Computed values

The (100) surface of AgCu2AuSn2 [I4mm] (8.4 Å film) was studied in GGA-PBE (remark: doubtful), where its mean density of states in a window of roughly ±0.2 eV centred on EF equals 0.405 states/eV per atom.
Within GGA-PBEsol, orthorhombic MgYRu(010) surface [Cmcm] (slab thickness = 4.5 Å) is found to have a mean density of states in a window of roughly ±0.2 eV centred on EF of 1.188 states/eV per atom.
Within revPBE, orthorhombic AuCuSn2 [Pnnm] is found to have a mean density of states in a window of roughly ±0.2 eV centred on EF of 0.324 states/eV per atom.
Within WC, fcc Pb(001) surface (slab thickness = 14.8 Å) (remark: doubtful: the k-mesh, or the interpolation on it, may be too coarse) is found to have a mean density of states in a window of roughly ±0.2 eV centred on EF of 0.470 states/eV per atom.
monoclinic TaMoO4(001) surface [P21/c] (slab thickness = 7.4 Å) was studied in GGA-PBE, where its mean density of states in a window of roughly ±0.2 eV centred on EF equals 0.330 states/eV per atom.
The (11-20) surface of TaNbC2 [R-3m] (7.9 Å film) was studied in GGA-PBE, where its mean density of states in a window of roughly ±0.2 eV centred on EF equals 0.494 states/eV per atom.
Within r²SCAN, rutile VO2(100) surface [P42/mnm] (slab thickness = 11.3 Å) is found to have a mean density of states in a window of roughly ±0.2 eV centred on EF of 0.618 states/eV per atom.
hexagonal MgBC(11-20) surface [P-6m2] (slab thickness = 10.0 Å) was studied in PBEsol+D3(BJ), where its mean density of states in a window of roughly ±0.2 eV centred on EF equals 0.200 states/eV per atom.
Within LDA, a sheet of monoclinic WTiS2Se2 [Cm] (2 layers thick) is found to have a mean density of states in a window of roughly ±0.2 eV centred on EF of 0.451 states/eV per atom.
tetragonal CaMnZn2 [P4/nmm] was studied in GGA-PBEsol, where its mean density of states in a window of roughly ±0.2 eV centred on EF equals 0.715 states/eV per atom, its spin polarization near EF equals -48.25 % and its largest atomic spin magnetic moment equals 3.056 μ_B.
r-TiAl2(001) surface (slab thickness = 17.9 Å) was studied in revPBE, where its mean density of states in a window of roughly ±0.2 eV centred on EF equals 0.415 states/eV per atom.
tetragonal RhPb2(101) surface [I4/mcm] (slab thickness = 6.6 Å) was studied in RPBE, where its mean density of states in a window of roughly ±0.2 eV centred on EF equals 0.556 states/eV per atom.
Within GGA-PBE, the (010) surface of Ti2SiGe [C2/m] (5.5 Å film) is found to have a mean density of states in a window of roughly ±0.2 eV centred on EF of 1.020 states/eV per atom.
Within GGA-PBE, monoclinic Hf4ZnSn(010) surface [C2/m] (slab thickness = 5.4 Å) is found to have a mean density of states in a window of roughly ±0.2 eV centred on EF of 1.034 states/eV per atom.
trigonal SrAl2Si2(10-11) surface [P-3m1] (slab thickness = 13.0 Å) was studied in GGA-PBEsol (remark: doubtful), where its mean density of states in a window of roughly ±0.2 eV centred on EF equals 0.068 states/eV per atom.
orthorhombic NbW2MoSi8(010) surface [Cmmm] (slab thickness = 7.9 Å) was studied in GGA-PBEsol, where its mean density of states in a window of roughly ±0.2 eV centred on EF equals 0.524 states/eV per atom.
Within RPBE, C54 TiSi2 [Fddd] is found to have a mean density of states in a window of roughly ±0.2 eV centred on EF of 0.361 states/eV per atom.
hexagonal HfMoN2(11-20) surface [P-6m2] (slab thickness = 5.4 Å) was studied in AM05, where its mean density of states in a window of roughly ±0.2 eV centred on EF equals 0.250 states/eV per atom.
orthorhombic PtPdSi2(010) surface [Pmc21] (slab thickness = 6.0 Å) was studied in GGA-PBEsol, where its mean density of states in a window of roughly ±0.2 eV centred on EF equals 0.519 states/eV per atom.
orthorhombic Ti2CSi [Pmn21] was studied in PW91, where its mean density of states in a window of roughly ±0.2 eV centred on EF equals 0.398 states/eV per atom.
Within optB88-vdW, cubic NbRu2Al(110) surface [Fm-3m] (slab thickness = 6.5 Å) is found to have a mean density of states in a window of roughly ±0.2 eV centred on EF of 0.765 states/eV per atom.
Within GGA-PBEsol, tetragonal Co2FeAl [P4/mmm] (remark: doubtful) is found to have a mean density of states in a window of roughly ±0.2 eV centred on EF of 0.294 states/eV per atom and a spin polarization near EF of 38.05 %.
Within r²SCAN, rhombohedral CoAl3(11-20) surface [R-3m] (slab thickness = 8.4 Å) is found to have a mean density of states in a window of roughly ±0.2 eV centred on EF of 0.425 states/eV per atom, a spin polarization near EF of -21.48 % and a largest atomic spin magnetic moment of 1.510 μ_B.
face-centered cubic Pt was studied in LDA (VWN)+SOC, where its mean density of states in a window of roughly ±0.2 eV centred on EF equals 1.529 states/eV per atom and its mean Fermi velocity ⟨vF⟩ equals 4.237 10⁵ m/s.